Computed values

[DFT (r2SCAN)] Ti3Nb3Sn2 (Pmm2): mean Bader charge (Ti) = 0.86 e, mean Bader charge (Nb) = 0.04 e, mean Bader charge (Sn) = -1.36 e
[r2SCAN shifted to the HSE06 gap] CuBeGaSe₃ (Cm, monoclinic): refractive index at 589 nm (along b) = 2.90, refractive index at 589 nm (at 51° from a) = 2.90, refractive index at 589 nm (at 25° from c) = 2.97
[DFT (r2SCAN)] Cu3TiS4 (P-43m): unscreened plasma energy of free electrons = 1.49 eV, lowest plasmon = 19.09 eV, sunlight absorbed by an opaque piece = 65 %, daylight through a 10 nm film = 42 %, mean interband ε2 from 800 to 2500 nm = 8.0
[DFT (r2SCAN)] MoAs₂S (C2/m, monoclinic): width of hyperbolic range = 0.29 eV, mean interband ε2 from 800 to 2500 nm = 14
[DFT (r2SCAN)] SrLaZn₄ (P6/mmm, hexagonal): states at the Fermi level per eV per atom of its element (Sr 4d) = 0.86, states at the Fermi level per eV per atom of its element (La 5d) = 1.80, states at the Fermi level per eV per atom of its element (La 4f) = 0.20, states at the Fermi level per eV per atom of its element (Zn 3d) = 0.009
[DFT (r2SCAN)] MgAu₄Al₃ (I4/mmm, tetragonal): states at Fermi level with spin-orbit coupling = 0.26 per eV per atom
[DFT (r2SCAN)] Sc₈Ru₂Zn (Imm2, orthorhombic): electrons per atom (filled shells, Sc 3d) = 1.9, band centre from the Fermi level (filled shells, Sc 3d) = -1.42 eV, electrons per atom (filled shells, Ru 4d) = 7.6, band centre from the Fermi level (filled shells, Ru 4d) = -2.16 eV, electrons per atom (filled shells, Zn 3d) = 9.9, band centre from the Fermi level (filled shells, Zn 3d) = -7.23 eV
[DFT (r2SCAN)] Sc₄GaPSe₂ (P2/m, monoclinic): bulk modulus = 83 GPa
[DFT (r2SCAN)] Y₂Ni₁₂P₇ (P6̄, hexagonal): mean Bader basin volume (Y) = 13.4 Å³, mean Bader basin volume (Ni) = 10.6 Å³, mean Bader basin volume (P) = 14.6 Å³
[DFT (r2SCAN)] HfAg₂Zn₉ (R3̄m, rhombohedral): permittivity at 633 nm (ε1) = 3.7, permittivity at 633 nm (ε2) = 26
[DFT (r2SCAN)] CeGe₂O₆ (C2/c, monoclinic): mean Bader charge (Ce) = 2.47 e, mean Bader charge (Ge) = 2.52 e, mean Bader charge (O) = -1.25 e
[r2SCAN + spin-orbit coupling] CoMnO4 (P-1): orbital moments (spins along [0.32 1 0.44], Co) = 0.004 μB, orbital moments (spins along [0.32 1 0.44], Mn) = -0.013 μB, orbital moments (spins along [1 −0.15 −0.02], Co) = 0.021 μB, orbital moments (spins along [1 −0.15 −0.02], Mn) = -0.014 μB